DFT results

[HSE06-D3(BJ)//r2SCAN+rVV10] H-terminated Si(100)-(2×1) (one H per dimer atom), etch step (*Si)2(*SiH)SiF + HF(g) → (*Si)(*SiH)SiF2 + *SiH (HF breaking the Si-Si back bond; biaxially strained by -2%), computational cell spanning 1.14 nm² in the surface plane (remark: its k-points omit Γ, so the gap may be too wide): computed gap of the thin slab with its surface states (before the step) = 2.07 eV, highest occupied level of the slab (before the step, relative to vacuum) = -5.50 eV, lowest unoccupied level of the slab (before the step, relative to vacuum) = -3.43 eV, computed gap of the thin slab with its surface states (at the transition state) = 2.03 eV, computed gap of the thin slab with its surface states (with the products adsorbed) = 2.11 eV
[HSE06-D3(BJ)//r2SCAN+rVV10] OH-terminated SiO2(101) (α-cristobalite, single silanols, 4.9 OH nm⁻²), etch step (*O)2TiF2 + H2O(g) → (*O)TiF2(OH) + *OH (H2O breaking the Ti-O back bond; once the site has reacted with 1 HF; Ti in place of the reacting Si atom; the site also has a dative bond to *OH), computational cell spanning 1.63 nm² in the surface plane: computed gap of the thin slab with its surface states (before the step) = 6.01 eV, highest occupied level of the slab (before the step, relative to vacuum) = -9.24 eV, lowest unoccupied level of the slab (before the step, relative to vacuum) = -3.23 eV, computed gap of the thin slab with its surface states (with the products adsorbed) = 5.34 eV